Q: What does rev-vdW-DF2 on r2SCAN+rVV10 geometries give for single Cr atom on suspended 1H-MoS2 monolayer with a 21.8° 5-7 tilt grain boundary having S-S bonds (remark: not checked against measurements; a trap on the path costs more to leave; assumes that the spin changes freely; leaving the opening costs more)?
A: The ΔE‡ for passage through the sheet, relative to the landing site is 0.15 eV.

Q: What does HSE06+rVV10 on r2SCAN+rVV10 geometries give for one W atom on free-standing monolayer 1H-MoS2 with a vacancy of one Mo and all its six S neighbours (remark: not checked against measurements; the empty opening is metastable; a trap on the path costs more to leave; assumes that the spin changes freely; leaving the opening costs more)?
A: The ΔE‡ for passage through the sheet, relative to the landing site is 0.50 eV.

Task: estimate the rev-vdW-DF2 on r2SCAN+rVV10 geometries result for isolated Sb atom on substrate-free 1H-MoS2 single layer with two side-by-side through-thickness S divacancies (remark: not checked against measurements; leaving the opening costs more).
Answer: ΔE‡ for passage through the sheet, relative to the landing site 2.80 eV

Q: What does HSE06+rVV10 on r2SCAN+rVV10 geometries give for isolated Re atom on substrate-free 1T-HfS2 single layer with a cross-layer S vacancy pair on nearest-neighbour top and bottom sites (remark: not checked against measurements; leaving the opening costs more)?
A: The ΔE‡ for passage through the sheet, relative to the landing site is 1.54 eV.

Q: What does RPBE on r2SCAN+rVV10 geometries give for one Hf atom on free-standing pristine monolayer 1H-MoS2 (remark: not checked against measurements; a trap on the path costs more to leave; assumes that the spin changes freely)?
A: The ΔE‡ for passage through the sheet, relative to the landing site is 2.75 eV.

Q: What does HSE06+rVV10 on r2SCAN+rVV10 geometries give for one Ir atom on a free-standing 1H-WS2 sheet with an isolated W vacancy (remark: not checked against measurements; a lower path may be missing; leaving the opening costs more)?
A: The ΔE‡ for passage through the sheet, relative to the landing site is 0.33 eV.

Q: What does rev-vdW-DF2 on r2SCAN+rVV10 geometries give for Cr adatom on free-standing O-doped 1H-WS2 monolayer (one upper-face S replaced by O) (remark: not checked against measurements; the path crosses beside the opening; assumes that the spin changes freely)?
A: The through-sheet diffusion barrier from above, starting at the landing site is 2.73 eV and the energy barrier for penetration through the sheet from below, measured from the landing site is 2.65 eV.

Task: estimate the r2SCAN+rVV10 result for isolated Sn atom on substrate-free 1H-MoSe2 single layer with two side-by-side through-thickness Se divacancies (remark: not checked against measurements; leaving the opening costs more).
Answer: ΔE‡ for passage through the sheet, relative to the landing site 1.44 eV

Task: estimate the rev-vdW-DF2 on r2SCAN+rVV10 geometries result for Zn adatom on free-standing O-doped 1H-WS2 monolayer (one upper-face S replaced by O) (remark: not checked against measurements).
Answer: through-sheet diffusion barrier from above, starting at the landing site 6.66 eV and energy barrier for penetration through the sheet from below, measured from the landing site 6.57 eV

Task: estimate the HSE06+rVV10 on r2SCAN+rVV10 geometries result for one Mg adatom on free-standing monolayer h-BN with a tetravacancy (one N and its three neighbours removed) with O substituted at all 6 rim sites (remark: not checked against measurements; the saddle is unconfirmed).
Answer: ΔE‡ for passage through the sheet, relative to the landing site 1.02 eV

Q: What does r2SCAN+rVV10 give for one Zr atom on a free-standing 1H-MoS2 sheet with an isolated Mo vacancy (remark: not checked against measurements; the atom falls into the opening, which then holds it; leaving the opening costs more)?
A: The ΔE‡ for passage through the sheet, relative to the landing site is 0.00 eV.

Task: estimate the rev-vdW-DF2 on r2SCAN+rVV10 geometries result for one Ga atom on free-standing graphene with a divacancy (remark: not checked against measurements; a trap on the path costs more to leave; leaving the opening costs more).
Answer: ΔE‡ for passage through the sheet, relative to the landing site 0.55 eV

Q: What does r2SCAN+rVV10 give for single Sn atom on freestanding InSe monolayer with one Se vacancy in the top Se layer (remark: not checked against measurements; a trap on the path costs more to leave; assumes that the spin changes freely)?
A: The through-sheet diffusion barrier from above, starting at the landing site is 2.38 eV and the energy barrier for penetration through the sheet from below, measured from the landing site is 1.82 eV.

Q: What does r2SCAN+rVV10 give for Cu adatom on free-standing O-doped 1H-WS2 monolayer (one upper-face S replaced by O) (remark: not checked against measurements)?
A: The through-sheet diffusion barrier from above, starting at the landing site is 4.63 eV and the energy barrier for penetration through the sheet from below, measured from the landing site is 4.74 eV.

Q: What does r2SCAN+rVV10 on rev-vdW-DF2 geometries give for Sn/1H-NbS2 free-standing monolayer with one S2 double vacancy, both S atoms of a column removed (one Sn atom) (remark: not checked against measurements; noisy, as this method makes the sheet falsely magnetic)?
A: The ΔE‡ for passage through the sheet, relative to the landing site is 2.16 eV.

Q: What does RPBE on r2SCAN+rVV10 geometries give for a lone copper (Cu) atom on free-standing pristine monolayer 1H-WSe2, lattice stretched 6% in both in-plane directions (remark: not checked against measurements)?
A: The ΔE‡ for passage through the sheet, relative to the landing site is 0.92 eV.

Q: What does RPBE on r2SCAN+rVV10 geometries give for one Hf atom on a perfect, vacancy-free 1T-PtS2 ML sheet (freestanding) (remark: not checked against measurements; a trap on the path costs more to leave)?
A: The ΔE‡ for passage through the sheet, relative to the landing site is 0.18 eV.

Q: What does HSE06+rVV10 on r2SCAN+rVV10 geometries give for one Rh atom on free-standing pristine monolayer h-BN, at 6% biaxial tension (remark: not checked against measurements)?
A: The ΔE‡ for passage through the sheet, relative to the landing site is 3.46 eV.

Q: What does rev-vdW-DF2 on r2SCAN+rVV10 geometries give for one Cu atom on defect-free freestanding single-layer GaSe (remark: not checked against measurements; a trap on the path costs more to leave)?
A: The ΔE‡ for passage through the sheet, relative to the landing site is 0.39 eV.

Task: estimate the rev-vdW-DF2 on r2SCAN+rVV10 geometries result for free-standing defect-free graphene with one Rh adatom, at 2% biaxial tensile strain (remark: not checked against measurements).
Answer: ΔE‡ for passage through the sheet, relative to the landing site 8.05 eV

Task: estimate the HSE06+rVV10 on r2SCAN+rVV10 geometries result for one Ru atom on a perfect, vacancy-free 1T-PtSe2 ML sheet (freestanding) (remark: not checked against measurements; may not be converged; a trap on the path costs more to leave).
Answer: ΔE‡ for passage through the sheet, relative to the landing site 0.63 eV

Q: What does RPBE on r2SCAN+rVV10 geometries give for Ta adatom on free-standing 1L 1H-MoSe2 with a MoSe6 nanopore (one Mo and all six Se bonded to it absent) (remark: not checked against measurements; the empty opening is metastable; leaving the opening costs more)?
A: The ΔE‡ for passage through the sheet, relative to the landing site is 0.94 eV.

Q: What does HSE06+rVV10 on r2SCAN+rVV10 geometries give for one Pb atom on free-standing pristine monolayer h-BN (remark: not checked against measurements; assumes that the spin changes freely)?
A: The ΔE‡ for passage through the sheet, relative to the landing site is 10.95 eV.

Task: estimate the r2SCAN+rVV10 result for one Ag atom on free-standing monolayer 1H-MoS2 with one S vacancy in the upper face, at 4% biaxial tension (remark: not checked against measurements; from below, a trap on the path costs more to leave).
Answer: through-sheet diffusion barrier from above, starting at the landing site 3.86 eV and energy barrier for penetration through the sheet from below, measured from the landing site 2.50 eV

Q: What does RPBE on r2SCAN+rVV10 geometries give for single zinc adatom on suspended monolayer MoTe2 (1H polytype) without defects (remark: not checked against measurements)?
A: The ΔE‡ for passage through the sheet, relative to the landing site is 2.43 eV.

Task: estimate the rev-vdW-DF2 on r2SCAN+rVV10 geometries result for isolated Rh atom on substrate-free 1T-HfSe2 single layer with a cross-layer Se vacancy pair on nearest-neighbour top and bottom sites (remark: not checked against measurements; the empty opening is metastable; assumes that the spin changes freely; leaving the opening costs more).
Answer: ΔE‡ for passage through the sheet, relative to the landing site 1.23 eV

Task: estimate the rev-vdW-DF2 on r2SCAN+rVV10 geometries result for one Zr atom on defect-free freestanding single-layer GaS (remark: not checked against measurements; the atom pulls one of the sheet's from its place; a trap on the path costs more to leave; assumes that the spin changes freely).
Answer: ΔE‡ for passage through the sheet, relative to the landing site 0.88 eV

Task: estimate the rev-vdW-DF2 on r2SCAN+rVV10 geometries result for free-standing defect-free graphene with one Pt adatom, at 6% biaxial tensile strain (remark: not checked against measurements).
Answer: ΔE‡ for passage through the sheet, relative to the landing site 4.75 eV

Task: estimate the HSE06+rVV10 on r2SCAN+rVV10 geometries result for one Ru atom on suspended single-layer 1H-MoSe2 with a vacancy cluster of one Mo plus three nearest-neighbour Se atoms, cut from the top face (remark: not checked against measurements; assumes that the spin changes freely; leaving the opening costs more).
Answer: through-sheet diffusion barrier from above, starting at the landing site 0.65 eV, energy barrier for penetration through the sheet from below, measured from the landing site 0.71 eV and trans-sheet penetration energy barrier measured from the deepest adsorption or binding site 0.94 eV

Q: What does HSE06+rVV10 on r2SCAN+rVV10 geometries give for one Ir atom on a perfect, vacancy-free 1T-SnS2 ML sheet (freestanding) (remark: not checked against measurements)?
A: The ΔE‡ for passage through the sheet, relative to the landing site is 1.69 eV.

Q: What does HSE06+rVV10 on r2SCAN+rVV10 geometries give for Ru adatom on a free-standing 1H-WSe2 monolayer with a nearest-neighbour Se divacancy in the top layer (remark: not checked against measurements)?
A: The through-sheet diffusion barrier from above, starting at the landing site is 3.76 eV and the energy barrier for penetration through the sheet from below, measured from the landing site is 0.82 eV.

Task: estimate the RPBE on r2SCAN+rVV10 geometries result for one Mo atom on free-standing monolayer 1H-MoSe2 with a vacancy of one Mo and three of its Se neighbours (cut from the upper face) (remark: not checked against measurements; a lower path may be missing; leaving the opening costs more).
Answer: through-sheet diffusion barrier from above, starting at the landing site 0.99 eV and energy barrier for penetration through the sheet from below, measured from the landing site 1.16 eV